monoclinic AgZnGa$_4$ in P2/c
functional: r2SCAN meta-GGA
plasma frequency ω$_p$: 7.30 eV
v$_F$,rms: 10.3 ×10⁵ m/s
electrical resistivity times electron MFP: 10.4 ×10⁻¹⁶ Ω m²
smallest principal plasma frequency: 6.29 eV
max. plasma freq.: 8.17 eV
ρ$_{0λ}$ along the best axis: 8.82 ×10⁻¹⁶ Ω m²

hexagonal HfCuGa in P6$_3$/mmc
functional: r2SCAN meta-GGA
plasma frequency ω$_p$: 4.88 eV
v$_F$,rms: 4.89 ×10⁵ m/s
electrical resistivity times electron MFP: 10.9 ×10⁻¹⁶ Ω m²
smallest principal plasma frequency: 4.78 eV
max. plasma freq.: 5.06 eV
ρ$_{0λ}$ along the best axis: 9.71 ×10⁻¹⁶ Ω m²

cubic La$_{12}$Fe$_6$Bi in Im$\bar{3}$
functional: r2SCAN meta-GGA
plasma frequency ω$_p$: 1.76 eV
v$_F$,rms: 2.05 ×10⁵ m/s
electrical resistivity times electron MFP: 35.9 ×10⁻¹⁶ Ω m²
spin polarisation of the current: 17 %

cubic Ba$_2$Pt in Fm$\bar{3}$m
functional: r2SCAN meta-GGA
plasma frequency ω$_p$: 3.48 eV
v$_F$,rms: 5.56 ×10⁵ m/s
electrical resistivity times electron MFP: 23.0 ×10⁻¹⁶ Ω m²